DFT results

Crystal	Space group	System	Theory	Remark	Result
MgRhSi2	Cmcm	-	GGA-PBEsol	-	average DOS within approximately ±0.2 eV of the Fermi level 0.294 states/eV per atom; GH 57.56 GPa; E_VRH 150.6 GPa; Poisson's ratio (Voigt–Reuss–Hill average) 0.308; longitudinal wave velocity of the polycrystalline aggregate 6.391 km s⁻¹; polycrystalline shear wave velocity 3.365 km s⁻¹
ScNi2Al2(100) surface	P4/nmm	7.6 Å thick layer	r²SCAN	-	average DOS within approximately ±0.2 eV of the Fermi level 0.509 states/eV per atom
CoAu2AgIn	P3m1	(11-20) surface, 4.3 Å film	GGA-PBEsol	-	average DOS within approximately ±0.2 eV of the Fermi level 0.741 states/eV per atom; spin polarization near the Fermi level -60.56 %; maximum spin magnetic moment on a single atom 1.554 μ_B
Pt2CuGa(100) surface	I4/mmm	4.0 Å thick layer	LDA	doubtful	average DOS within approximately ±0.2 eV of the Fermi level 0.494 states/eV per atom
Pd5CuIn4	P4/mmm	-	SOGGA	-	average DOS within approximately ±0.2 eV of the Fermi level 0.381 states/eV per atom
CaCuO2	Cmmm	-	r2SCAN+D3(BJ)-ATM	-	average DOS within approximately ±0.2 eV of the Fermi level 0.213 states/eV per atom
ZrTaC2(101) surface	P4/nmm	9.1 Å thick layer	GGA-PBEsol	-	average DOS within approximately ±0.2 eV of the Fermi level 0.263 states/eV per atom
Sc4InSnC2	P-6m2	-	vdW-DF3-opt2	-	average DOS within approximately ±0.2 eV of the Fermi level 0.451 states/eV per atom
Ag4Cu3Al(11-20) surface	R3m	5.6 Å thick layer	r²SCAN	doubtful: the k-mesh, or the interpolation on it, may be too coarse	average DOS within approximately ±0.2 eV of the Fermi level 0.287 states/eV per atom
SrIrBN	P4/nmm	(100) surface, 5.6 Å film	HSE12	-	average DOS within approximately ±0.2 eV of the Fermi level 0.240 states/eV per atom
Ti3Sb(111) surface	Pm-3m	11.8 Å thick layer	GGA-PBEsol	-	average DOS within approximately ±0.2 eV of the Fermi level 1.377 states/eV per atom
Rh3BSn(101) surface	P4/mbm	10.2 Å thick layer	HSE	-	average DOS within approximately ±0.2 eV of the Fermi level 0.263 states/eV per atom
GaAlGe	-	(110) film, about 11 Å thick (on the ordered crystal's own axes), with In for the outermost Al	r²SCAN	-	average DOS within approximately ±0.2 eV of the Fermi level 0.392 states/eV per atom
U2Ir2Sn(100) surface	P4/mbm	7.6 Å thick layer	LDA	-	average DOS within approximately ±0.2 eV of the Fermi level 2.462 states/eV per atom; spin polarization near the Fermi level 62.50 %; maximum spin magnetic moment on a single atom 1.714 μ_B
Y3Co2	-	(0001) slab, ≈12 Å thick, Y → Dy substitution at the outermost Y sites	GGA-PBEsol	-	average DOS within approximately ±0.2 eV of the Fermi level 2.112 states/eV per atom; spin polarization near the Fermi level -69.25 %; maximum spin magnetic moment on a single atom 4.644 μ_B
HfTa2Se6	C2/m	sheet, 1 layer	rVV10	-	average DOS within approximately ±0.2 eV of the Fermi level 0.560 states/eV per atom
Pd5AuAl6(001) surface	P2/m	13.0 Å thick layer	GGA-PBEsol	-	average DOS within approximately ±0.2 eV of the Fermi level 0.324 states/eV per atom
Mg5HfAu6	C2/m	(100) surface, 13.9 Å film	LDA	-	average DOS within approximately ±0.2 eV of the Fermi level 0.397 states/eV per atom
Hf3TaNb2C6(010) surface	C2/m	9.6 Å thick layer	rev-vdW-DF2	-	average DOS within approximately ±0.2 eV of the Fermi level 0.357 states/eV per atom
PtAg5(10-10) surface	P-62m	8.5 Å thick layer	LDA	-	average DOS within approximately ±0.2 eV of the Fermi level 0.310 states/eV per atom
NbPdSi(010) surface	Pnma	9.4 Å thick layer	optB86b-vdW	-	average DOS within approximately ±0.2 eV of the Fermi level 0.770 states/eV per atom
Mg6Pd2Cu(11-20) surface	P-3m1	9.1 Å thick layer	optB88-vdW	doubtful	average DOS within approximately ±0.2 eV of the Fermi level 0.382 states/eV per atom
V3Mo(110) surface	Cmcm	14.6 Å thick layer	r²SCAN	-	average DOS within approximately ±0.2 eV of the Fermi level 1.246 states/eV per atom
CsCuF3	P4/mbm	-	vdW-DF-cx	-	average DOS within approximately ±0.2 eV of the Fermi level 0.232 states/eV per atom; maximum spin magnetic moment on a single atom 0.000 μ_B
IrPtSi(110) surface	F-43m	11.9 Å thick layer	vdW-DF	-	average DOS within approximately ±0.2 eV of the Fermi level 0.436 states/eV per atom
TiWN2(11-20) surface	P3m1	7.6 Å thick layer	HSEsol	-	average DOS within approximately ±0.2 eV of the Fermi level 0.297 states/eV per atom
TaSe2	R-3m	two-dimensional structure, 3L	optB88-vdW	-	average DOS within approximately ±0.2 eV of the Fermi level 0.621 states/eV per atom
YAlC	Cmcm	(110) surface, 9.7 Å film	HSE	-	average DOS within approximately ±0.2 eV of the Fermi level 0.377 states/eV per atom
Sc3Au2Ga4	C2/m	-	GGA-PBEsol	-	average DOS within approximately ±0.2 eV of the Fermi level 0.542 states/eV per atom; GH 54.41 GPa; E_VRH 138.7 GPa; Poisson's ratio (Voigt–Reuss–Hill average) 0.274; longitudinal wave velocity of the polycrystalline aggregate 4.559 km s⁻¹; polycrystalline shear wave velocity 2.543 km s⁻¹
ZrAu2Al2(100) surface	P4/nmm	8.1 Å thick layer	GGA-PBEsol	-	average DOS within approximately ±0.2 eV of the Fermi level 0.595 states/eV per atom
CrIr2	Cmcm	-	r2SCAN+rVV10	-	average DOS within approximately ±0.2 eV of the Fermi level 0.677 states/eV per atom
TiNb2N3(11-20) surface	P-6m2	5.8 Å thick layer	GGA-PBEsol	-	average DOS within approximately ±0.2 eV of the Fermi level 0.597 states/eV per atom